First-principles data

α-quartz silica (P3$_{2}$21, No. 154), phosphorus-on-silicon substitution, spin magnetic moments of 1 and 0 μB in charge states 0 and -1, respectively, metastable in charge state 0 | DD-r2SCAN (remark: one charge is never the lowest (negative U); such values missed their lab check) | E(q = 0, R$_{eq}$ of q = -1) − E(q = 0, R$_{eq}$ of q = 0) 3.93 eV | E(q = -1, R$_{eq}$ of q = 0) − E(q = -1, R$_{eq}$ of q = -1) 2.59 eV
4H-SiC (P63mc), interstitial W, net spin 0 μB at charge +4 and 1 μB at charge +3 | HSE06 (remark: an unsure charge correction; such values missed their lab check) | E(q = +4, R$_{eq}$ of q = +3) − E(q = +4, R$_{eq}$ of q = +4) 0.51 eV | Huang–Rhys factor S for relaxation in charge state +4 from the geometry of charge state +3 17 | effective phonon energy at charge +4, +4/+3 configuration coordinate 26 meV | E(q = +3, R$_{eq}$ of q = +4) − E(q = +3, R$_{eq}$ of q = +3) 0.59 eV | Huang–Rhys factor S for relaxation in charge state +3 from the geometry of charge state +4 20 | effective phonon energy at charge +3, +4/+3 configuration coordinate 27 meV
diamond cubic Si (Fd-3m), Sn on Si's site next to a vacancy of Si, net spin 2 μB at charge 0 and 1 μB at charge -1 | HISS (remark: it has rearranged away from the named sites; the spin is unsure; such values missed their lab check) | E(q = 0, R$_{eq}$ of q = -1) − E(q = 0, R$_{eq}$ of q = 0) 0.10 eV | Huang–Rhys factor S for relaxation in charge state 0 from the geometry of charge state -1 12 | effective phonon energy at charge 0, 0/-1 configuration coordinate 8 meV | E(q = -1, R$_{eq}$ of q = 0) − E(q = -1, R$_{eq}$ of q = -1) 0.17 eV | Huang–Rhys factor S for relaxation in charge state -1 from the geometry of charge state 0 16 | effective phonon energy at charge -1, 0/-1 configuration coordinate 10 meV
IGZO (InGaZnO$_{4}$) (P2/m, No. 10), technetium-on-gallium substitution, cation-ordered structure, total magnetic moment 3 μB for q = +1 and 4 μB for q = 0 | HISS (remark: such values missed their lab check) | E(q = +1, R$_{eq}$ of q = 0) − E(q = +1, R$_{eq}$ of q = +1) 1.51 eV | Huang–Rhys factor S for relaxation in charge state +1 from the geometry of charge state 0 36 | effective phonon energy at charge +1, +1/0 configuration coordinate 38 meV | E(q = 0, R$_{eq}$ of q = +1) − E(q = 0, R$_{eq}$ of q = 0) 1.51 eV | Huang–Rhys factor S for relaxation in charge state 0 from the geometry of charge state +1 42 | effective phonon energy at charge 0, +1/0 configuration coordinate 33 meV